anatase TiO2 with 2 Zn for Ti and 2 O vacancies in 8 formula units, lowest arrangement found, stress-free, space group P21, the ideal anatase cell's axes a ≤ b by r²SCAN+rVV10 (remark: not checked against measurements; the anatase cell is probably only metastable; the anatase cell is partly reconstructed; an anion lies between two sites, so this means little; includes local shifts around the defects) → average polar displacement of Ti along a 0.000 Å, average Ti polar off-centering along b 0.000 Å, polar displacement parallel to c averaged over titanium sites 0.015 Å, ionic polarization calculated from formal charges 9.4 μC/cm²
Pb-doped rutile TiO2 with 1 Pb replacing Ti and 2 interstitial H per 8 formula units, lowest arrangement found, stress-free, space group Cm, the ideal rutile cell's axes a ≤ b by LDA (remark: not checked against measurements; undoped rutile TiO2 comes out much too soft; includes local shifts around the defects) → average polar displacement of Ti along a 0.020 Å, average Ti polar off-centering along b 0.007 Å, polar displacement parallel to c averaged over titanium sites 0.000 Å, ionic polarization calculated from formal charges 5.1 μC/cm²
rutile TiO2 with 1 Be for Ti and 2 interstitial H in 8 formula units, lowest arrangement found, stress-free, space group P1, the ideal rutile cell's axes a ≤ b by r²SCAN+rVV10 (remark: not checked against measurements; the rutile cell is partly reconstructed; undoped rutile TiO2 comes out much too soft; includes local shifts around the defects) → average polar displacement of Ti along a 0.010 Å, average Ti polar off-centering along b 0.040 Å, polar displacement parallel to c averaged over titanium sites 0.060 Å
TiO2 (anatase, 16 f.u.) with Ti partially replaced by 1 Be and 2 Ta, lowest arrangement found, stress-free, space group P1, the ideal anatase cell's axes a ≤ b by LDA (remark: not checked against measurements; includes local shifts around the defects) → average polar displacement of Ti along a 0.002 Å, average Ti polar off-centering along b 0.012 Å, polar displacement parallel to c averaged over titanium sites 0.009 Å
CaTiO3 (perovskite, 8 f.u. cell, 2 Zr in place of Ti), one quasi-random cell, stress-free, space group P21, pseudocubic axes a ≤ b ≤ c by r²SCAN+rVV10 (remark: not checked against measurements; functionals give different space groups; includes local shifts around the defects) → average polar displacement of Ti along a 0.000 Å, average Ti polar off-centering along b 0.000 Å, polar displacement parallel to c averaged over titanium sites 0.006 Å, ionic polarization calculated from formal charges 0.2 μC/cm²
TiO2 in the rutile structure with Al on 2 of the Ti sites and 1 O site left vacant in 12 formula units, one quasi-random cell, stress-free, space group P1, the ideal rutile cell's axes a ≤ b by r²SCAN+rVV10 (remark: not checked against measurements; undoped rutile TiO2 comes out much too soft; includes local shifts around the defects) → average polar displacement of Ti along a 0.016 Å, average Ti polar off-centering along b 0.016 Å, polar displacement parallel to c averaged over titanium sites 0.029 Å
Ge-substituted rutile TiO2 (1 Ge_Ti per 8-f.u. cell), (001) film at +2% biaxial strain, space group P1, the ideal rutile cell's axes a ≤ b by GGA-PBEsol (remark: not checked against measurements; functionals disagree on whether it's polar; undoped rutile TiO2 comes out much too soft; includes local shifts around the defects) → average polar displacement of Ti along a 0.010 Å, average Ti polar off-centering along b 0.011 Å, polar displacement parallel to c averaged over titanium sites 0.001 Å
TiO2 in the rutile structure with Mg on 1 of the Ti sites and 1 O site left vacant in 8 formula units, lowest arrangement found, stress-free, space group Cm, the ideal rutile cell's axes a ≤ b by GGA-PBEsol (remark: not checked against measurements; undoped rutile TiO2 comes out much too soft; includes local shifts around the defects) → average polar displacement of Ti along a 0.001 Å, average Ti polar off-centering along b 0.001 Å, polar displacement parallel to c averaged over titanium sites 0.099 Å
SrTiO3 perovskite, (110) film clamped to the lattice of SrIrO3, space group Cc, pseudocubic axes a ≤ b by r²SCAN+rVV10 (remark: not checked against measurements; its symmetry isn't settled; omits the quantum motion that keeps real SrTiO3 non-polar) → average polar displacement of Ti along a 0.025 Å, average Ti polar off-centering along b 0.027 Å, polar displacement parallel to c averaged over titanium sites 0.088 Å
TiO2 (anatase, 8 f.u.) with In on 1 of the Ti sites and Cl on 1 of the O sites, lowest arrangement found, stress-free, space group Cm, the ideal anatase cell's axes a ≤ b by GGA-PBEsol (remark: not checked against measurements; functionals give different forms of the anatase cell; functionals disagree on how polar it is; its symmetry isn't settled; includes local shifts around the defects) → average polar displacement of Ti along a 0.000 Å, average Ti polar off-centering along b 0.185 Å, polar displacement parallel to c averaged over titanium sites 0.032 Å, ionic polarization calculated from formal charges 18.0 μC/cm²
a (111) superlattice of perovskite SrTiO3 and CaTiO3, 1 and 1 cation planes in turn, stress-free, space group Pmn21, pseudocubic axes a ≤ b ≤ c by r²SCAN+rVV10 (remark: not checked against measurements; omits the quantum motion that keeps real SrTiO3 non-polar) → average polar displacement of Ti along a 0.000 Å, average Ti polar off-centering along b 0.039 Å, polar displacement parallel to c averaged over titanium sites 0.039 Å
anatase TiO2/ZrO2 (001) superlattice, 1 and 1 cation planes in turn, stress-free, space group C2, the ideal anatase cell's axes a ≤ b by r²SCAN+rVV10 (remark: not checked against measurements) → average polar displacement of Ti along a 0.112 Å, average Ti polar off-centering along b 0.112 Å, polar displacement parallel to c averaged over titanium sites 0.000 Å
anatase TiO2 supercell of 8 formula units with 4 Ti replaced by Ga and 2 O vacancies, lowest arrangement found, stress-free, space group P1, the ideal anatase cell's axes a ≤ b by r²SCAN+rVV10 (remark: not checked against measurements; the anatase cell is probably only metastable; the anatase cell is partly reconstructed; an anion lies between two sites, so this means little; includes local shifts around the defects) → average polar displacement of Ti along a 0.026 Å, average Ti polar off-centering along b 0.058 Å, polar displacement parallel to c averaged over titanium sites 0.127 Å, ionic polarization calculated from formal charges 23.5 μC/cm²
anatase TiO2 supercell of 8 formula units with 2 Ti replaced by Mg and 2 O vacancies, lowest arrangement found, stress-free, space group P21, the ideal anatase cell's axes a ≤ b by LDA (remark: not checked against measurements; the anatase cell is probably only metastable; the anatase cell is partly reconstructed; includes local shifts around the defects) → average polar displacement of Ti along a 0.000 Å, average Ti polar off-centering along b 0.000 Å, polar displacement parallel to c averaged over titanium sites 0.006 Å, ionic polarization calculated from formal charges 11.4 μC/cm²
rutile-type TiO2–ZrO2 superlattice with (100) interfaces, 5 and 1 cation planes in turn, stress-free, space group P2, the ideal rutile cell's axes by r²SCAN+rVV10 (remark: not checked against measurements; the rutile cell can't hold a distortion that may lower it; functionals disagree on how polar it is; undoped rutile TiO2 comes out much too soft) → average polar displacement of Ti along a 0.000 Å, average Ti polar off-centering along b 0.000 Å, polar displacement parallel to c averaged over titanium sites 0.071 Å
perovskite SrTiO3 with 1 Ga for Ti and 1 interstitial H in 8 formula units, lowest arrangement found, stress-free, space group Pm, pseudocubic axes a ≤ b ≤ c by r²SCAN+rVV10 (remark: not checked against measurements; functionals disagree on whether it's polar; its symmetry isn't settled; omits the quantum motion that keeps real SrTiO3 non-polar; includes local shifts around the defects) → average polar displacement of Ti along a 0.014 Å, average Ti polar off-centering along b 0.080 Å, polar displacement parallel to c averaged over titanium sites 0.000 Å